Task: estimate the r²SCAN+rVV10 result for Ti_Hf in HfMn in Fd-3m, #227 (1/12 substitution) (remark: doubtful: it includes the strain energy of another functional's geometry).
Answer: substitution energy -1.16 eV

Task: estimate the BEEF-vdW result for Sb_Sn (site 2 of 2) in a sheet of HfSn2PtSe8 (1/6 substitution) (remark: doubtful: it includes the strain energy of another functional's geometry).
Answer: substitution energy 0.67 eV

Q: What does AM05 give for Zn_Cu in LaCu4Ga in F-43m, #216 (1/16 substitution) (remark: doubtful: it includes the strain energy of another functional's geometry)?
A: The substitution energy is 0.16 eV.

Task: estimate the r2SCAN result for Li substituting for Mg in Mg2Ga in P63/mmc (1 in 36) (remark: doubtful).
Answer: substitution energy -0.19 eV

Task: estimate the PBEsol result for Ga substituting for Al in NaAlI4 in I-4 (1 in 8).
Answer: substitution energy 0.71 eV

Task: estimate the HSE06 result for Cr substituting for Mn in WMn2 in Fd-3m (1 in 16) (remark: doubtful: the cell isn't fully relaxed).
Answer: substitution energy -0.91 eV

Task: estimate the PBEsol result for Sn_Ga in CaGaAlS4 in C2/c, #15 (1/6 substitution).
Answer: substitution energy 1.45 eV

Q: What does PBEsol give for Si substituting for Al (site 4 of 4) in Al3P2As in P-4m2 (1 in 24)?
A: The substitution energy is 1.52 eV.

Task: estimate the HSE06 result for Se substituting for S in HgIn4P4S in R3m (1 in 4).
Answer: substitution energy -0.02 eV

Q: What does HSE06+D3(BJ) give for P_S (site 6 of 6) in HfTiS3Se in Cm, #8 (1/18 substitution) (remark: doubtful: it includes the strain energy of another functional's geometry)?
A: The substitution energy is 2.75 eV.

Q: What does SG4 give for Sn_Ti in n = 2 Ruddlesden–Popper Sr3Ti2O7 (1/8 substitution) (remark: doubtful: it includes the strain energy of another functional's geometry)?
A: The substitution energy is 4.74 eV.

Task: estimate the r²SCAN+D3(BJ) result for S_Cl (site 2 of 3) in TiN3Cl3 in P-1, #2 (1/12 substitution).
Answer: substitution energy 2.61 eV

Q: What does r2SCAN give for Bi substituting for Pb (next to 5 S and 1 Se) in Pb4S3Se in Cmmm (1 in 16)?
A: The substitution energy is 1.27 eV.

Task: estimate the N12 result for Ti_Hf in Hf2Zn in I4/mmm, #139 (1/18 substitution).
Answer: substitution energy 0.16 eV

Q: What does r2SCAN give for Pd_Ag (13-fold site) in Ag2Cu in P4/nmm, #129 (1/16 substitution)?
A: The substitution energy is -0.48 eV.

Task: estimate the r2SCAN result for Na_Zr (8-fold site) in Zr5CuSb3 in P6_3/mcm, #193 (1/20 substitution).
Answer: substitution energy 1.47 eV

Q: What does SCAN give for Pb_Y in 3R delafossite YCuO2 (1/7 substitution) (remark: doubtful: it includes the strain energy of another functional's geometry)?
A: The substitution energy is 7.77 eV.

Q: What does r²SCAN+rVV10 give for Ta substituting for Hf in β-HfMo2O8 in C2/c (1 in 4) (remark: doubtful: it includes the strain energy of another functional's geometry)?
A: The substitution energy is 2.67 eV.

Task: estimate the HSE06 result for Se substituting for S (site 3 of 3) in CdS in R3m (1 in 12) (remark: doubtful: it includes the strain energy of another functional's geometry).
Answer: substitution energy 0.08 eV

Q: What does SCAN give for Co substituting for Cr in WCr4Al in F-43m (1 in 16) (remark: doubtful: it includes the strain energy of another functional's geometry)?
A: The substitution energy is 0.53 eV.

Task: estimate the r2SCAN result for Ga_Ge in wurtzstannite Cu2CdGeS4 (1/4 substitution).
Answer: substitution energy -0.79 eV

Q: What does r²SCAN+SOC give for Y_Ca in ordered Ba0.5Ca0.5S in P6_3/mmc, #194 (1/8 substitution)?
A: The substitution energy is 0.24 eV.

Task: estimate the HSE06 result for W_Pt (4-fold site) in Pt2Si in P31m, #157 (1/18 substitution) (remark: doubtful: it includes the strain energy of another functional's geometry).
Answer: substitution energy 3.22 eV

Q: What does MACE-MPA-0 (machine-learned potential) give for W_Mo in VMoSb4 in Cm, #8 (1/6 substitution)?
A: The substitution energy is 0.65 eV.

Task: estimate the MACE-MPA-0 (machine-learned potential) result for Ga_Ge (site 2 of 2) in SnGe2SiSe8 in P2, #3 (1/8 substitution).
Answer: substitution energy -0.43 eV

Task: estimate the SevenNet-0 (machine-learned potential) result for Pd substituting for Pt (next to 1 Au and 11 Pt) in Pt8Au in I4/mmm (1 in 24).
Answer: substitution energy -0.16 eV

Q: What does HSE06 give for Ni substituting for Co in LaIrCoSi2 in I-4m2 (1 in 5) (remark: doubtful: it includes the strain energy of another functional's geometry)?
A: The substitution energy is -0.29 eV.

Q: What does HSE06 give for Sn_Al (next to 8 Al and 4 Rh) in Rh2Al5 in P6_3/mmc, #194 (1/20 substitution) (remark: doubtful: it includes the strain energy of another functional's geometry)?
A: The substitution energy is 1.45 eV.

Q: What does MACE-MPA-0 (machine-learned potential) give for O_N in MgLa4N in P-1, #2 (1/6 substitution)?
A: The substitution energy is -3.00 eV.

Task: estimate the PBEsol result for Ge_Ga in Ti6ZnGa in Pm-3, #200 (1/4 substitution).
Answer: substitution energy -0.48 eV

Task: estimate the SCAN+rVV10 result for Si_Sn (site 1 of 2) in SnS2 in R-3m, #166 (1/12 substitution) (remark: doubtful: it includes the strain energy of another functional's geometry).
Answer: substitution energy -0.01 eV

Task: estimate the HSE06 result for P substituting for S (site 2 of 6) in Pb3Cd5S6Te2 in Cm (1 in 12) (remark: doubtful: it includes the strain energy of another functional's geometry).
Answer: substitution energy 2.26 eV